Calculated properties

formula  space group  functional  permittivity at 633 nm (ε1)  permittivity at 633 nm (ε2)
MnPdGe  P-62m  r2SCAN  -0.53  18
rhombohedral Cu₂Sn₃  R-3c  r2SCAN  -33  24
monoclinic Nb₈RhTi₂  C2/m  r2SCAN  -10  22
Ca3Pd3Ga8  Immm  r2SCAN  -3.1  24
tetragonal AgMg₄  I4/mmm  r2SCAN  -32  16
La6N5S  C2/m  r2SCAN  6.7  2.7
hexagonal Ir₂Zn₃Zr₃  P-62m  r2SCAN  -2.8  19
monoclinic Al₄Pd₂Y₃  C2/m  r2SCAN  -6.7  15
tetragonal Al₅CoMn  P4/mmm  r2SCAN  -0.60  21
tetragonal BaFNb₄O₅  P4/mmm  r2SCAN  7.7  7.3
tetragonal Au₂CuMg  P4/mmm  r2SCAN  -14  9.2
orthorhombic InMg₂Ni₂  Immm  r2SCAN  -2.8  15
orthorhombic Au₄InTi  Pmmm  r2SCAN  -2.8  22
hexagonal Pd₃SrZn₂  P6/mmm  r2SCAN  -4.7  18
ZrW6Mo5  Immm  r2SCAN  -1.2  26
monoclinic CaSn₂Zn₂  P2₁/m  r2SCAN  7.6  25
cubic SbTe₃Y₄  Pm-3m  r2SCAN+rVV10  2.3  3.5
YNiAuSi2  I-4m2  r2SCAN  2.4  12
tetragonal CaP₂RhRu  I-4m2  r2SCAN  3.4  17
hexagonal AgCuMg₃PtY₃  P-6  r2SCAN  -9.0  16
tetragonal AuPd₃Si₄Sr₂  P-4m2  r2SCAN  -7.3  10
tetragonal AlIrPdZn  P4mm  r2SCAN  -3.0  17
trigonal Cu₂LaMgSi₂  P-3m1  r2SCAN  3.6  14
tetragonal BiCa₂Pd₅  I4mm  r2SCAN  -1.1  16